DFT results

the aqueous reaction H2O + Ge(OH)2(GeH3)2 → GeH4 + Ge(OH)3(GeH3), undissociated molecules at 1 mol/L in pure water, no explicit solvent
functional: DLPNO-CCSD(T)/CBS//B3LYP-D4 plus ωB97M-V/SMD solvation
remark: checked against only a few measurements
ΔG<sub>rxn</sub> at 25 °C: -22.3 kJ mol⁻¹